Relaxed structures from a DFT study of a free-standing (112) film of 8 cation layers cut from tetragonal (P42/nmc) HfO2; indexed on a 3.6 × 3.6 × 5.2 Å cell, with 1 × (O added as a peroxide) on each face per 36 Å² cell

They can include metastable forms, forms that only their symmetry keeps from distorting, and reference structures, such as a clean host or a free molecule. Many lattices were held, and may come from another functional. Learned potentials proposed many of the starting structures, and made any amorphous part.

A film (16 Hf and 34 O atoms), relaxed in r2SCAN+rVV10:
50
Lattice="5.0421 0 0 0 7.2123 0 0 0 27.9" pbc="T T F"
O 3.23 5.756 6.994
O 0.689 1.431 7.114
O 0.686 2.902 7.086
Hf 2.36 0.193 7.773
O 3.156 2.194 7.796
Hf 2.328 4.142 7.793
O 0.993 5.81 7.905
Hf 4.846 2.155 9.003
O 3.736 0.111 9.259
O 3.677 4.272 9.377
O 1.159 3.728 9.529
O 1.225 0.631 9.588
Hf 0.066 5.785 9.648
O 3.985 2.109 10.902
O 1.501 5.734 11.074
Hf 2.609 0.477 11.247
Hf 2.616 3.963 11.235
O 3.956 5.99 11.445
O 1.609 2.287 11.679
O 1.344 0.235 12.926
O 3.901 3.869 12.851
Hf 0.11 2.233 13.054
Hf 0.112 5.859 13.102
O 3.832 0.658 13.154
O 1.366 4.243 13.195
O 1.312 2.083 14.747
O 3.889 5.708 14.706
Hf 2.632 0.507 14.849
Hf 2.634 4.094 14.796
O 3.867 2.505 14.976
O 1.383 6.083 15.049
O 4.135 0.453 16.219
O 1.438 3.963 16.455
Hf 0.091 2.263 16.654
Hf 0.098 5.988 16.665
O 4.027 4.217 16.829
O 1.469 0.631 16.997
O 3.748 2.108 18.312
Hf 2.59 4.166 18.252
O 3.684 6.224 18.37
O 1.159 5.681 18.524
O 1.217 2.629 18.641
Hf 2.328 0.585 18.897
O 3.517 4.142 19.995
O 0.638 0.547 20.104
Hf 4.884 2.546 20.127
Hf 4.853 5.81 20.107
O 3.213 1.309 20.787
O 3.21 7.05 20.813
O 0.712 4.195 20.906
